First-principles data

crystal & space group & theory & result \\
\hline
Ni$_3$Pt$_2$Sc$_4$ & C2/m & DFT (r2SCAN) & interband contribution to ε$_2$ at 3 eV 13; interband contribution to ε$_2$ at 5 eV 11 \\
As$_2$CuHf & P4/nmm & DFT (r2SCAN) & interband contribution to ε$_2$ at 0.5 eV 24; interband contribution to ε$_2$ at 0.75 eV 17; interband contribution to ε$_2$ at 1 eV 25; interband contribution to ε$_2$ at 1.25 eV 30; interband contribution to ε$_2$ at 1.5 eV 26; interband contribution to ε$_2$ at 2 eV 20 \\